Calculated properties

crystal & symmetry & system & functional & result \\
\hline
Pd$_5$Ni(10$\bar{1}$0) surface & R32 & slab thickness = 6.7 Å & vdW-DF2 & density of states within about 0.2 eV of the Fermi energy 1.419 states/eV per atom; max. atomic spin moment m$_s$ 1.046 μ_B \\
α′-Ag$_3$In & - & - & optB86b-vdW & density of states within about 0.2 eV of the Fermi energy 0.307 states/eV per atom; Fermi velocity averaged over the Fermi surface 11.99 10⁵ m/s \\
Sc$_6$IrCo$_5$(010) surface & Cmmm & slab thickness = 13.1 Å & r2SCAN & density of states within about 0.2 eV of the Fermi energy 0.533 states/eV per atom; max. atomic spin moment m$_s$ 1.486 μ_B \\
SrNiSiN & P4/nmm & - & LDA & density of states within about 0.2 eV of the Fermi energy 0.367 states/eV per atom \\